Simulation summary

With DFT-PBE, we obtain for La2CH2 [P-3m1, trigonal] a heat of formation of -0.32 eV/atom.